Simulation summary

Within HSE06 on r²SCAN geometries, the recoil ejection of Hf from the surface of reconstructed m-HfO<sub>2</sub>(001), clean until 11.4 O per nm² were replaced by S (θ = 0° kick along the outward normal to Hf, anchored by 2 Hf-O and 5 Hf-S bonds, 1.36 Å below the highest atom, 1.06 nm² cell, 0 K) (remark: not checked against measurements) is found to have an unrelaxed removal energy of neutral Hf (all atoms fixed) of 18.00 eV.